{"compound": "orthorhombic TiSi2", "space_group": "Fddd", "system": "randomly distributed substitutional Si on Ti sites, concentration 19% on the titanium sublattice, 6.2 per 100 sites overall", "method": "PBEsol", "remark": "many defects may have changed form on relaxing", "shortest Ti–Ti distance [Å]": 3.01, "minimum Ti–Si nearest-neighbor distance [Å]": 2.46, "shortest Si–Si distance [Å]": 2.33}
{"compound": "tetragonal Al3Ti", "space_group": "I4/mmm", "system": "randomly distributed substitutional Al on Ti sites, D0₂₂ structure, 12.0 defects per 100 lattice sites, i.e. 48% of the Ti sublattice", "method": "PBEsol", "remark": "a cell changed shape, which a film might not allow", "shortest Ti–Ti distance [Å]": 3.77, "minimum Ti–Al nearest-neighbor distance [Å]": 2.69, "shortest Al–Al distance [Å]": 2.68}